Computed values

Cr4S3Se3 (space group R3, no. 146), ε_[0001] = +0.8%, uniaxial by LAK -> total magnetic moment per atom 0.00 μB per atom
La2Cr2GeO9 (space group C2/m, no. 12) by r2SCAN meta-GGA -> total magnetic moment per atom 0.29 μB per atom
intermetallic Ti2MnOs (space group Fm-3m, no. 225), at p = 4.5 GPa by revPBE -> total magnetic moment per atom 0.10 μB per atom
Tl5MnO4 (space group Pmn21) by r2SCAN meta-GGA -> total magnetic moment per atom 0.40 μB per atom
FeCo4 (space group I4/mmm), +2% uniaxial strain along [100], other dimensions held by DFT (PBE) -> total magnetic moment per atom 1.79 μB per atom [experimental value: unstrained Fe0.2Co0.8 (alloy): saturation moment per atom = 1.95 μB]
lithium manganese titanium fluoride (Li2MnTiF8) (space group I-4, no. 82) by r2SCAN meta-GGA -> total magnetic moment per atom 0.42 μB per atom
zirconium chromium nitride (ZrCr2N3) (space group I4/mmm, no. 139) by DFT (PBEsol) (remark: not the ground state) -> total magnetic moment per atom 0.88 μB per atom
Co2Mn3SbO8 (space group R-3m) by r2SCAN meta-GGA -> total magnetic moment per atom 0.57 μB per atom